Calculated properties

Calculations on an unsupported (100) nanosheet comprising 6 cationic layers of orthorhombic Pca21-Hf<sub>0.5</sub>Zr<sub>0.5</sub>O<sub>2</sub> (polar axis c, Hf and Zr in alternate planes, 1×2 cell, bare, doped with 2 Nd for Hf and 1 O vacancy per 51 Å² cell, dopants in the second cation layer at the face with the lower vacuum level before doping) with one-shot HSE06 on r2SCAN+rVV10 orbitals and geometries (remark: the same calculation in r2SCAN+rVV10 missed its lab check; the doped film is only metastable; the doped film is only metastable with the dopants in the middle) yield a ΔE<sub>seg</sub> from the slab center, negative if favorable of -0.063 eV per Nd.